DFT results

Q: What does GGA-PBE give for h-ScN?
A: The lowest zone-centre optic mode frequency (negative when imaginary) is 221.3 cm^-1.

Task: estimate the Stillinger-Weber (force field) result for Zn2SSe in P6_3mc.
Answer: average volume per atom 21 Å³ per atom